Simulation summary

With r2SCAN shifted to the HSE06 gap, we obtain for triclinic SrAsO₃ (space group P1, #1) an onset of direct absorption at 1 per μm of 5.20 eV, a computed onset above band gap of 0.40 eV, an onset of direct absorption at 10 per μm of 5.33 eV, a direct absorption at 589 nm of 0.00 per μm and an efficiency of an ideal solar cell 0.5 μm thick by direct absorption of 0.0 %.
With r2SCAN+U shifted to the HSE06 gap, we obtain for Cu2FeAsO6 (space group P1) an onset of direct absorption at 1 per μm of 2.84 eV, a computed onset above band gap of 0.12 eV, an onset of direct absorption at 10 per μm of 2.84 eV, a direct absorption at 589 nm of 0.00 per μm and an efficiency of an ideal solar cell 0.5 μm thick by direct absorption of 6.2 %.
Calculations on Pb2(CN2)Cl2 (space group C2/m) with r2SCAN shifted to the HSE06 gap yield an onset of direct absorption at 1 per μm of 3.98 eV, a computed onset above band gap of 0.74 eV, an onset of direct absorption at 10 per μm of 4.29 eV, a direct absorption at 589 nm of 0.00 per μm and an efficiency of an ideal solar cell 0.5 μm thick by direct absorption of 0.4 %.
With r2SCAN+rVV10 shifted to the HSE06 gap, we obtain for monoclinic Rb₂PuO₂Cl₄ (space group C2/m, #12) an onset of direct absorption at 1 per μm of 2.89 eV, a computed onset above band gap of 0.14 eV, an onset of direct absorption at 10 per μm of 3.60 eV, a direct absorption at 589 nm of 0.00 per μm and an efficiency of an ideal solar cell 0.5 μm thick by direct absorption of 4.1 %.
With r2SCAN+rVV10 shifted to the HSE06 gap, we obtain for monoclinic K₂InPuCl₆ (space group P2₁/c, #14) an onset of direct absorption at 1 per μm of 3.45 eV, a computed onset above band gap of 0.34 eV, an onset of direct absorption at 10 per μm of 5.53 eV, a direct absorption at 589 nm of 0.00 per μm and an efficiency of an ideal solar cell 0.5 μm thick by direct absorption of 0.8 %.
Calculations on tetragonal Pb₄Fe₃O₈Cl (space group P4/mmm, #123) with r2SCAN+U shifted to the HSE06 gap yield an onset of direct absorption at 1 per μm of 3.20 eV, a computed onset above band gap of 0.29 eV, an onset of direct absorption at 10 per μm of 3.57 eV, a direct absorption at 589 nm of 0.00 per μm and an efficiency of an ideal solar cell 0.5 μm thick by direct absorption of 2.8 %.
With r2SCAN+U shifted to the HSE06 gap, we obtain for BaCo(CO3)F2 (space group P63) an onset of direct absorption at 1 per μm of 5.16 eV, a computed onset above band gap of 0.10 eV, an onset of direct absorption at 10 per μm of 6.08 eV, a direct absorption at 589 nm of 0.00 per μm and an efficiency of an ideal solar cell 0.5 μm thick by direct absorption of 0.0 %.
With r2SCAN shifted to the HSE06 gap, we obtain for trigonal strontium metavanadate (space group P-31m, #162) an onset of direct absorption at 1 per μm of 3.06 eV, a computed onset above band gap of 0.06 eV, an onset of direct absorption at 10 per μm of 3.38 eV, a direct absorption at 589 nm of 0.00 per μm and an efficiency of an ideal solar cell 0.5 μm thick by direct absorption of 3.8 %.
Calculations on tetragonal Na₂CuNbS₄ (space group P-42m, #111) with r2SCAN+rVV10 shifted to the HSE06 gap yield an onset of direct absorption at 1 per μm of 3.22 eV, a computed onset above band gap of 0.21 eV, an onset of direct absorption at 10 per μm of 3.43 eV, a direct absorption at 589 nm of 0.00 per μm and an efficiency of an ideal solar cell 0.5 μm thick by direct absorption of 2.5 %.
With r2SCAN shifted to the HSE06 gap, we obtain for monoclinic KBe₂InF₈ (space group C2/m, #12) an onset of direct absorption at 1 per μm of 7.53 eV, a computed onset above band gap of 0.19 eV, an onset of direct absorption at 10 per μm of 8.57 eV, a direct absorption at 589 nm of 0.00 per μm and an efficiency of an ideal solar cell 0.5 μm thick by direct absorption of 0.0 %.
Calculations on tetragonal Cs₄HTeBr (space group I4mm, #107) with r2SCAN+rVV10 shifted to the HSE06 gap yield an onset of direct absorption at 1 per μm of 2.81 eV, a computed onset above band gap of 0.05 eV, an onset of direct absorption at 10 per μm of 3.71 eV, a direct absorption at 589 nm of 0.00 per μm and an efficiency of an ideal solar cell 0.5 μm thick by direct absorption of 6.5 %.
With r2SCAN+rVV10 shifted to the HSE06 gap, we obtain for triclinic C₁₃H₂₂N₂O₂ (space group P-1, #2) an onset of direct absorption at 1 per μm of 6.13 eV, a computed onset above band gap of 0.06 eV, an onset of direct absorption at 10 per μm of 6.73 eV, a direct absorption at 589 nm of 0.00 per μm and an efficiency of an ideal solar cell 0.5 μm thick by direct absorption of 0.0 %.